| compound | system | method | remark | result |
|---|---|---|---|---|
| amorphous Al2O3 between Mo(110) electrodes with 6.2 more O per nm² | O atom (bonded to 2 Al at 1.73 to 1.84 Å and 1 Mg at 1.93 Å; bonded to the added Mg; 3.8 Å into the amorphous Al2O3 from the electrode's outer plane) at Mg on Al's site (2.5 Å into the amorphous Al2O3 from the electrode's outer plane) in a stack | LAK ΔSCF on r²SCAN geometries | atoms' shifts narrowly missed their lab check; one small model of the interface; the stack has a lower, rebuilt form; the shift's zero is unsure by a few tenths of an eV | O 1s core-level shift relative to the mean binding energy 3 to 5.5 Å from the metal in defect-free amorphous Al2O3 -1.08 eV |
| bare Ir(111) | O atom (in O2; bonded to O, and to 2 Ir of the surface) of reacted O3 (split into O2 (on Ir) and O (on Ir)), coverage 0.98 per nm² | PBEsol ΔSCF on r²SCAN+rVV10 geometries | not checked against measurements; other products may be lower | core-level O 1s binding-energy shift (relative to O bonded to 2 O in gaseous O3, after adding the adsorbate-free surface's work function) -10.02 eV |